Task: estimate the rev-vdW-DF2 result for the reaction Al(N(CH3)2)(CH3)2* → Al(CH3)2* + N(CH3)2* on Mo(321) (remark: this method missed its lab check).
Answer: activation barrier from the adsorbed reactant 0.10 eV and energy of the transition state relative to the gas-phase reactant -2.92 eV